Computed values

Q: What does r2SCAN give for interstitial hydrogen in amorphous indium zinc oxide (In:Zn = 1:3) (Q = +1, μ$_3$-hydroxo, r(Zn–O) = 2.16, 2.26 Å, r(In–O) = 2.25 Å, shortest r(H···O′) = 2.1 Å) (remark: a learned potential made the glass; this method's wavenumbers just missed their lab check)?
A: The O-H stretching mode frequency (harmonic) is 3582 cm⁻¹, the oxygen–hydrogen bond length is 0.974 Å and the net charge on H by Bader partitioning is 0.57 e.

Task: estimate the r2SCAN result for low-density amorphous InGaZnO$_4$ (mass density 5.24 g/cm³) containing an H_i defect (q = +1, hydroxyl with O–Ga = 1.84 Å and O–Zn = 2.00 Å, next O at 1.92 Å from H) (remark: a learned potential made the glass; this method's wavenumbers just missed their lab check).
Answer: O-H stretching mode frequency (harmonic) 3419 cm⁻¹, oxygen–hydrogen bond length 0.982 Å and net charge on H by Bader partitioning 0.63 e

Q: What does r2SCAN give for interstitial hydrogen in amorphous indium zinc oxide (In:Zn = 5:1) (q = +1, hydroxyl site: O coordinated by In (2.13 Å), In (2.29 Å), In (2.36 Å), next O 2.11 Å away from H) (remark: a learned potential made the glass; this method's wavenumbers just missed their lab check)?
A: The O-H stretching mode frequency (harmonic) is 3690 cm⁻¹, the oxygen–hydrogen bond length is 0.968 Å and the net charge on H by Bader partitioning is 0.57 e.

Q: What does r2SCAN give for H interstitial in amorphous In-Ga-Zn-O (In:Ga:Zn = 1:1:2) (q = -1, hydroxyl with O–Ga = 1.85 Å and O–Zn = 1.97 Å, next O at 1.65 Å from H) (remark: a learned potential made the glass; this method's wavenumbers just missed their lab check)?
A: The O-H stretching mode frequency (harmonic) is 3085 cm⁻¹, the oxygen–hydrogen bond length is 0.996 Å and the net charge on H by Bader partitioning is 0.62 e.

Q: What does r2SCAN give for interstitial hydrogen in amorphous indium zinc oxide (In:Zn = 1:2) (q = -1, hydroxyl with O–Zn = 2.05 Å and O–In = 2.14 Å, next O at 2.73 Å from H) (remark: a learned potential made the glass; this method's wavenumbers just missed their lab check)?
A: The O-H stretching mode frequency (harmonic) is 3752 cm⁻¹, the oxygen–hydrogen bond length is 0.965 Å and the net charge on H by Bader partitioning is 0.56 e.

Task: estimate the r2SCAN result for interstitial hydrogen in amorphous indium zinc oxide (In:Zn = 2:1) (q = +1, hydroxyl site: O coordinated by In (2.19 Å), In (2.23 Å), In (2.23 Å), next O 1.75 Å away from H) (remark: a learned potential made the glass; this method's wavenumbers just missed their lab check).
Answer: O-H stretching mode frequency (harmonic) 3274 cm⁻¹, oxygen–hydrogen bond length 0.986 Å and net charge on H by Bader partitioning 0.60 e

Task: estimate the r2SCAN result for H interstitial in amorphous In-Ga-Zn-O (In:Ga:Zn = 2:2:1) (charge +1, hydroxyl O bonded to Zn at 1.99 Å and In at 2.20 and 2.44 Å, next O at 1.52 Å from H) (remark: a learned potential made the glass; this method's wavenumbers just missed their lab check).
Answer: O-H stretching mode frequency (harmonic) 2693 cm⁻¹, oxygen–hydrogen bond length 1.018 Å and net charge on H by Bader partitioning 0.63 e

Q: What does r2SCAN give for H interstitial in amorphous In-Ga-Zn-O (In:Ga:Zn = 3:1:2) (q = +1, hydroxyl with O–Ga = 1.91 Å and O–Zn = 1.92 Å, next O at 1.84 Å from H) (remark: a learned potential made the glass; this method's wavenumbers just missed their lab check)?
A: The O-H stretching mode frequency (harmonic) is 3306 cm⁻¹, the oxygen–hydrogen bond length is 0.988 Å and the net charge on H by Bader partitioning is 0.61 e.

Task: estimate the r2SCAN result for interstitial hydrogen in amorphous gallium zinc oxide (Ga:Zn = 2:1) (charge -1, hydroxyl O bonded to Ga at 2.00 and 2.14 Å and Zn at 2.14 Å, next O at 2.01 Å from H) (remark: a learned potential made the glass; this method's wavenumbers just missed their lab check).
Answer: O-H stretching mode frequency (harmonic) 3527 cm⁻¹, oxygen–hydrogen bond length 0.976 Å and net charge on H by Bader partitioning 0.60 e

Task: estimate the r2SCAN result for H interstitial in amorphous In-Ga-Zn-O (In:Ga:Zn = 4:1:1) (q = +1, hydroxyl site: O coordinated by In (2.21 Å), In (2.25 Å), In (2.30 Å), next O 1.6 Å away from H) (remark: a learned potential made the glass; this method's wavenumbers just missed their lab check).
Answer: O-H stretching mode frequency (harmonic) 2706 cm⁻¹, oxygen–hydrogen bond length 1.018 Å and net charge on H by Bader partitioning 0.62 e

Q: What does r2SCAN give for interstitial hydrogen in amorphous indium zinc oxide (In:Zn = 1:1) (q = -1, hydroxyl site: O coordinated by Zn (2.04 Å), Zn (2.12 Å), Zn (2.21 Å), next O 2.4 Å away from H) (remark: a learned potential made the glass; this method's wavenumbers just missed their lab check)?
A: The O-H stretching mode frequency (harmonic) is 3645 cm⁻¹, the oxygen–hydrogen bond length is 0.971 Å and the net charge on H by Bader partitioning is 0.58 e.

Task: estimate the r2SCAN result for interstitial hydrogen in amorphous gallium zinc oxide (Ga:Zn = 1:2) (q = +1, hydroxyl site: O coordinated by Zn (2.06 Å), Zn (2.21 Å), Zn (2.30 Å), next O 2.34 Å away from H) (remark: a learned potential made the glass; this method's wavenumbers just missed their lab check).
Answer: O-H stretching mode frequency (harmonic) 3629 cm⁻¹, oxygen–hydrogen bond length 0.973 Å and net charge on H by Bader partitioning 0.58 e

Q: What does r2SCAN give for interstitial H in amorphous In-Ga-Zn oxide (In:Ga:Zn = 1:1:4) (charge +1, as a hydroxyl whose O is bonded to Ga at 1.94 Å, Zn at 2.03 Å, with the next O 2.75 Å from H) (remark: a learned potential made the glass; this method's wavenumbers just missed their lab check)?
A: The O-H stretching mode frequency (harmonic) is 3696 cm⁻¹, the oxygen–hydrogen bond length is 0.968 Å and the net charge on H by Bader partitioning is 0.57 e.

Q: What does r2SCAN give for H interstitial in amorphous In-Ga-Zn-O (In:Ga:Zn = 4:2:3) (q = +1, hydroxyl with O–Zn = 1.94 Å and O–In = 2.11 Å, next O at 1.51 Å from H) (remark: a learned potential made the glass; this method's wavenumbers just missed their lab check)?
A: The O-H stretching mode frequency (harmonic) is 2680 cm⁻¹, the oxygen–hydrogen bond length is 1.017 Å and the net charge on H by Bader partitioning is 0.62 e.

Task: estimate the r2SCAN result for H interstitial in amorphous In-Sn-Zn-O (In:Sn:Zn = 3:1:2) (q = -1, hydroxyl with O–In = 2.08 Å and O–Sn = 2.12 Å, next O at 1.66 Å from H) (remark: a learned potential made the glass; this method's wavenumbers just missed their lab check).
Answer: O-H stretching mode frequency (harmonic) 3064 cm⁻¹, oxygen–hydrogen bond length 0.999 Å and net charge on H by Bader partitioning 0.62 e

Task: estimate the r2SCAN result for H interstitial in amorphous In-Ga-Sn-O (In:Ga:Sn = 4:1:1) (q = +1, hydroxyl site: O coordinated by In (2.16 Å), In (2.20 Å), In (2.48 Å), next O 1.73 Å away from H) (remark: a learned potential made the glass; this method's wavenumbers just missed their lab check).
Answer: O-H stretching mode frequency (harmonic) 3128 cm⁻¹, oxygen–hydrogen bond length 0.995 Å and net charge on H by Bader partitioning 0.61 e

Task: estimate the r2SCAN result for H interstitial in amorphous In-Ga-Zn-O (In:Ga:Zn = 3:2:1) (q = -1, hydroxyl with O–Ga = 1.82 Å and O–In = 2.20 Å, next O at 1.95 Å from H) (remark: a learned potential made the glass; this method's wavenumbers just missed their lab check).
Answer: O-H stretching mode frequency (harmonic) 3456 cm⁻¹, oxygen–hydrogen bond length 0.979 Å and net charge on H by Bader partitioning 0.62 e

Task: estimate the r2SCAN result for H interstitial in amorphous In-Ga-Zn-O (In:Ga:Zn = 1:3:2) (q = -1, hydroxyl with O–Zn = 2.00 Å and O–In = 2.26 Å, next O at 2.18 Å from H) (remark: a learned potential made the glass; this method's wavenumbers just missed their lab check).
Answer: O-H stretching mode frequency (harmonic) 3722 cm⁻¹, oxygen–hydrogen bond length 0.965 Å and net charge on H by Bader partitioning 0.55 e

Q: What does r2SCAN give for interstitial hydrogen in amorphous indium gallium oxide (In:Ga = 1:5) (q = +1, hydroxyl site: O coordinated by Ga (1.88 Å), Ga (2.03 Å), next O 1.93 Å away from H) (remark: a learned potential made the glass; this method's wavenumbers just missed their lab check)?
A: The O-H stretching mode frequency (harmonic) is 3688 cm⁻¹, the oxygen–hydrogen bond length is 0.966 Å and the net charge on H by Bader partitioning is 0.60 e.

Task: estimate the r2SCAN result for H interstitial in amorphous In-Ga-Zn-O (In:Ga:Zn = 2:3:1) (q = +1, hydroxyl with O–Ga = 1.95 Å and O–In = 2.14 Å, next O at 2.72 Å from H) (remark: a learned potential made the glass; this method's wavenumbers just missed their lab check).
Answer: O-H stretching mode frequency (harmonic) 3833 cm⁻¹, oxygen–hydrogen bond length 0.961 Å and net charge on H by Bader partitioning 0.60 e

Task: estimate the r2SCAN result for H interstitial in amorphous In-Ga-Zn-O (In:Ga:Zn = 5:1:6) (q = -1, hydroxyl site: O coordinated by In (2.14 Å), In (2.18 Å), In (2.59 Å), next O 1.59 Å away from H) (remark: a learned potential made the glass; this method's wavenumbers just missed their lab check).
Answer: O-H stretching mode frequency (harmonic) 2944 cm⁻¹, oxygen–hydrogen bond length 1.003 Å and net charge on H by Bader partitioning 0.62 e

Task: estimate the r2SCAN result for interstitial H in amorphous In-Ga-Zn oxide (In:Ga:Zn = 5:1:3) (charge +1, as a hydroxyl whose O is bonded to Zn at 2.10 Å, In at 2.16 Å, In at 2.23 Å, with the next O 2.06 Å from H) (remark: a learned potential made the glass; this method's wavenumbers just missed their lab check).
Answer: O-H stretching mode frequency (harmonic) 3510 cm⁻¹, oxygen–hydrogen bond length 0.977 Å and net charge on H by Bader partitioning 0.59 e

Q: What does r2SCAN give for interstitial hydrogen in amorphous indium zinc oxide (In:Zn = 1:5) (q = +1, hydroxyl site: O coordinated by Zn (2.00 Å), Zn (2.00 Å), Zn (2.02 Å), next O 1.54 Å away from H) (remark: a learned potential made the glass; this method's wavenumbers just missed their lab check)?
A: The O-H stretching mode frequency (harmonic) is 2591 cm⁻¹, the oxygen–hydrogen bond length is 1.022 Å and the net charge on H by Bader partitioning is 0.62 e.

Task: estimate the r2SCAN result for interstitial hydrogen in amorphous gallium zinc oxide (Ga:Zn = 1:5) (q = -1, hydroxyl site: O coordinated by Zn (2.01 Å), Zn (2.07 Å), Zn (2.08 Å), next O 1.66 Å away from H) (remark: a learned potential made the glass; this method's wavenumbers just missed their lab check).
Answer: O-H stretching mode frequency (harmonic) 3130 cm⁻¹, oxygen–hydrogen bond length 0.994 Å and net charge on H by Bader partitioning 0.61 e